Compound & Symmetry & Theory & Remark & Formation energy from the elements [eV/atom] \\
\hline
VFe3 & Pm-3m & SevenNet-0 (machine-learned potential) & - & -0.1 \\
K$_{3}$Au$_{2}$I & P4/mmm & WC & - & -0.6 \\
CdHg$_{3}$S$_{3}$Te & R3m & r²SCAN+SOC & - & -0.3 \\
Rb2LiBi & Cmcm & BEEF-vdW & - & -0.4 \\
Rb2MgH4 & I4/mmm & r2SCAN & - & -0.3 \\
GaAsSiSe & P3m1 & SevenNet-l3i5+D3(BJ) (machine-learned potential) & - & -0.3 \\
Ge$_{4}$SeTe$_{3}$ & P4/mmm & PET-OMAD-S (machine-learned potential) & - & -0.1 \\
Mg$_{5}$ZnS$_{2}$Se$_{2}$Te$_{2}$ & P1 & AM05 & doubtful: it includes the strain energy of another functional's geometry & -1.0 \\
SrCaAl$_{2}$ & Amm2 & PBEsol & - & -0.2 \\
NiY$_{2}$SiO$_{6}$ & R$\bar{3}$ & HSE06 & - & -3.0 \\
Ba$_{3}$Hg$_{2}$Cd$_{2}$As$_{4}$ & P$\bar{3}$m1 & WC & - & -0.8 \\
VNb$_{4}$N$_{5}$ & P$\bar{6}$m2 & LDA & - & -1.5 \\
ScTiO & P4/nmm & SevenNet-0 (machine-learned potential) & - & -2.0 \\
HfMoGe$_{4}$ & C2/m & PBEsol & - & -0.3 \\
Cs$_{3}$TaSeTe$_{3}$ & R3m & r2SCAN & - & -1.1 \\
LaFI$_{2}$ & P6$_{3}$/mmc & PET-MAD-S 1.6+D3(BJ) (machine-learned potential) & - & -2.9 \\
CdHg$_{2}$Be$_{2}$O$_{5}$ & R3m & PBEsol & - & -1.2 \\
SrCaMg$_{4}$Si$_{2}$Sn$_{2}$ & Amm2 & HSE06 & - & -0.4 \\
MgPb3S4 & C2/m & SevenNet-l3i5 (machine-learned potential) & - & -0.7 \\
Sn4Si3Ge3 & Cm & r²SCAN+rVV10 & - & 0.1 \\
CuZr2As3 & P-4m2 & PBEsol & - & -0.8 \\
TaCu$_{3}$ & Fm$\bar{3}$m & HSE06 & doubtful: it includes the strain energy of another functional's geometry & 0.2 \\
Heusler NbNi$_{2}$Sn & - & PET-OMat-S (machine-learned potential) & - & -0.2 \\
Ta4W3 & I4/mmm & HSE06 & - & -0.1 \\